First-principles data

PBE predicts that a 2D slab of TiSnS<sub>4</sub> (isotropic in-plane strain of +3%) has an average distance from each atom to its closest neighbor of 2.508 angstrom, a thickness excluding van der Waals radii of 2.811 angstrom, a shortest Sn–neighbor distance in the first coordination shell of 2.574 angstrom and a largest Sn–ligand distance in the first coordination shell of 2.659 angstrom.
PET-OMat-S (machine-learned potential) predicts that ordered Mg<sub>0.25</sub>Hg<sub>0.25</sub>Zn<sub>0.5</sub>Te (Cm, no. 8) (remark: without LO-TO splitting) has a highest phonon wavenumber at q = 0 (without LO–TO splitting) of 263 cm^-1.